bare Si(100) p(2×2) surface with tilted dimers, S atom (in SH; bonded to H, and to Si of the surface) of reacted H2S (split into SH (on Si) and H (on Si)), surface coverage 0.85 nm⁻²
functional: r2SCAN+rVV10
remark: other products may be lower
bond length S-H: 1.35 Å
bond length S-Si (to the surface): 2.16 Å
height above the adsorbate-free surface's top heavy atom: 1.8 Å

α-cristobalite SiO₂(101) with 4.9 Q³ silanols/nm², S atom (in Br2HHfS; bonded to H and Hf; accepting an H bond from O) of the adsorbed product of the step O-HfBr3* + H2S → O-HfBr2(SH)* + HBr (earlier: HfBr4 binds at O-H and loses Br as HBr), surface coverage 0.61 nm⁻²
functional: r2SCAN+rVV10
remark: the product may have lower forms
bond length S-H: 1.34 Å
bond length S-Hf: 2.47 Å
hydrogen-bond length from H to its acceptor (accepted from O): 2.23 Å
height above the adsorbate-free surface's top heavy atom: 1.7 Å

Al₂O₃ (amorphous, bare surface), S atom (in SH; bonded to H, and to Al of the surface) of reacted H2S (split into SH (on Al) and H (on O)), surface coverage 0.90 nm⁻²
functional: r2SCAN+rVV10
remark: one small patch, and a learned potential made the glass; other products may be lower
bond length S-H: 1.34 Å
bond length S-Al (to the surface): 2.21 Å
height above the adsorbate-free surface's top heavy atom: 2.0 Å

p(2×1)-O/Mo(110) (0.5 ML, threefold hollow), S atom (bonded to H and C, and to 2 Mo of the surface) of intact adsorbed HexSH, surface coverage 0.89 nm⁻²
functional: r2SCAN+rVV10
remark: at best metastable, as a reacted form is lower
bond length S-H: 1.35 Å
bond length S-C: 1.84 Å
shortest bond length S-Mo (to the surface): 2.43 Å
longest bond length S-Mo (to the surface): 2.51 Å
height above the adsorbate-free surface's top heavy atom: 1.0 Å

bare C54-TiSi2(001), S atom (bonded to 2 H, and to Ti of the surface) of intact adsorbed H2S, coverage 0.64 per nm²
functional: r2SCAN+rVV10
remark: the thin slab distorts; the surface is metastable, as it has a lower form; at best metastable, as a reacted form is lower
bond length S-H: 1.35 Å
bond length S-Ti (to the surface): 2.61 Å
height above the adsorbate-free surface's top heavy atom: 2.6 Å

bare TiN(100), S atom (bonded to H and C, and to Ti of the surface) of intact adsorbed EtSH, coverage 0.86 per nm²
functional: r2SCAN+rVV10
bond length S-H: 1.35 Å
bond length S-C: 1.83 Å
bond length S-Ti (to the surface): 2.68 Å
height above the adsorbate-free surface's top heavy atom: 2.6 Å

Ir(111) with one fcc-bound O atom per four top-layer Ir atoms (2×2 periodicity), S atom (bonded to H and C, and to Ir of the surface; donating an H bond to O) of intact adsorbed BuSH, surface coverage 0.98 nm⁻²
functional: r2SCAN+rVV10
bond length S-H: 1.35 Å
bond length S-C: 1.84 Å
bond length S-Ir (to the surface): 2.33 Å
hydrogen-bond length from H to its acceptor (donated to O): 2.22 Å
height above the adsorbate-free surface's top heavy atom: 1.2 Å

zinc-blende ZnS(110), with one H2S for each top Zn, a third of them split into SH and H, surface S atom (bonded to H and Zn, and to Hf of the adsorbate; 0.1 Å below the adsorbate-free surface's top heavy atom) beside the adsorbed product of the step S-H* + Hf(NMe2)4 → S-Hf(NMe2)3* + HNMe2, surface coverage 0.82 nm⁻²
functional: r2SCAN+rVV10
remark: the surface is metastable, as it has a lower form; the product may have lower forms
bond length S-H: 1.34 Å
bond length S-Zn: 2.32 Å
bond length S-Hf (to the adsorbate): 2.68 Å

Cu(111) (clean surface), S atom (bonded to 2 H, and to Cu of the surface) of intact adsorbed H2S, surface coverage 1.14 nm⁻²
functional: r2SCAN+rVV10
bond length S-H: 1.35 Å
bond length S-Cu (to the surface): 2.36 Å
height above the adsorbate-free surface's top heavy atom: 2.5 Å

bare monoclinic ZrO2(-111), S atom (in SH; bonded to H, and to Zr of the surface) of reacted H2S (split into SH (on Zr) and H (on O)), coverage 0.75 per nm²
functional: r2SCAN+rVV10
remark: other products may be lower
bond length S-H: 1.34 Å
bond length S-Zr (to the surface): 2.61 Å
height above the adsorbate-free surface's top heavy atom: 1.0 Å

bare W(110), S atom (bonded to H and C, and to 2 W of the surface) of intact adsorbed PhSH, coverage 0.88 per nm²
functional: r2SCAN+rVV10
remark: at best metastable, as a reacted form is lower
bond length S-H: 1.39 Å
bond length S-C: 1.78 Å
shortest bond length S-W (to the surface): 2.41 Å
longest bond length S-W (to the surface): 2.52 Å
height above the adsorbate-free surface's top heavy atom: 2.0 Å

adsorbate-free (111) surface of CoSi₂ with Si/Co/Si as its top three atomic layers, S atom (in SH; bonded to H, and to Si and Co of the surface) of reacted H2S (split into SH (on Co and Si) and H (on Co)), surface coverage 0.91 nm⁻²
functional: r2SCAN+rVV10
remark: other products may be lower
bond length S-H: 1.36 Å
bond length S-Si (to the surface): 2.21 Å
bond length S-Co (to the surface): 2.31 Å
height above the adsorbate-free surface's top heavy atom: 1.7 Å